Simulation summary

We ran r2SCAN on Ra3FeO5 (Ibam) and found that its calculated electronic band gap is 0.74 eV. When monoclinic FeCuNa2O4 (P21/m, no. 11) is calculated with r²SCAN+U, the calculated electronic band gap is 0.92 eV. When orthorhombic NiBeLa2O5 (Imma, no. 74) is calculated with r²SCAN+U, the magnetic moment per atom is 0.00 Bohr magnetons per atom. When cubic Rh7Yb4As6 (Im-3m, no. 229) is calculated with r2SCAN, the ΔH_f is -1.00 eV atom⁻¹. We ran r2SCAN on LiNiZnAl (F-43m) and found that its ΔH_f is -0.35 eV atom⁻¹. When Sr(OH)Cl·H2O (Cm) is calculated with r2SCAN, the magnetic moment per atom is 0.00 Bohr magnetons per atom. When cubic Sn2Au (Fm-3m, no. 225) is calculated with r2SCAN, the magnetic moment per atom is 0.00 Bohr magnetons per atom. We ran HSE06 on monoclinic Hf2YbCaO6 (P21/m, no. 11) and found that its calculated electronic band gap is 2.27 eV. We ran GW (G0W0@r²SCAN) on hexagonal sodium lanthanum sulfide (NaLaS2) (P63mc, no. 186) and found that its calculated electronic band gap is 4.07 eV. We ran r²SCAN+rVV10 on monoclinic Nb4Ti2C (C2/m, no. 12) and found that its ΔH_f is -0.27 eV atom⁻¹. We ran r²SCAN+rVV10 on trigonal HgLuAsTe (P3m1, no. 156) and found that its theoretical density is 8.64 g/cm^3, its E_compound − E_competing phases is 127 meV atom⁻¹ and its cohesive energy E_c is 3.53 eV atom⁻¹. When SrCd2In2 (I4/mmm) is calculated with r2SCAN, the magnetic moment per atom is 0.00 Bohr magnetons per atom. We ran r²SCAN+rVV10 on tetragonal CuAg2CsSe3 (P42/mmc, no. 131) and found that its mean atomic volume is 25.9 Å^3/atom. When tetragonal InCu2Ca2 (P4/mbm, no. 127) is calculated with r2SCAN, the bulk modulus is 48 GPa. When alpha-bismuth triborate is calculated with DD-r²SCANH with spin-orbit coupling, the DD-r²SCANH direct–fundamental gap difference E_g,dir − E_g is 0.32 eV. When trigonal Li2NaF3 (P-3m1, no. 164) is calculated with r2SCAN, the mean atomic volume is 9.3 Å^3/atom.